Simulation summary

InAl5PAs5 in Cm, neutral In-on-Al antisite (site 3 of 5), supercell of 36 atoms / DFT (r2SCAN) / avg. 1NN radial relaxation around the defect (+ outward, − inward) 0.141 Å / maximum host-atom displacement 0.147 Å
CsRbCu2O4 (cesium rubidium copper oxide) in Amm2, (010) slab, film 10.2 angstroms in thickness / rSCAN / E_vac − E_VBM 3.78 eV